{"compound": "freestanding (001)-oriented ZrO2 thin film 6 cation layers thick, cut from the ferroelectric orthorhombic Pca2_1 phase", "system": "polar axis along c, 1×2 supercell, positive face with 2 added OH⁻ and negative face with 2 added H⁺, 1 substitutional Al on Zr and 1 interstitial H per 53 Å² cell, dopants in the outermost cation plane on the negative side", "method": "r2SCAN+rVV10", "remark": "not checked against measurements", "mean change on doping in the bond vectors of cation layer 1 (counted from the polarization's positive face) [Å]": 0.00, "mean change on doping in the bond vectors of cation layer 2 (counted from the polarization's positive face) [Å]": 0.01, "mean change on doping in the bond vectors of cation layer 3 (counted from the polarization's positive face) [Å]": 0.02, "mean change on doping in the bond vectors of cation layer 4 (counted from the polarization's positive face) [Å]": 0.04, "mean change on doping in the bond vectors of cation layer 5 (counted from the polarization's positive face) [Å]": 0.14, "mean change on doping in the bond vectors of cation layer 6 (counted from the polarization's positive face) [Å]": 0.45}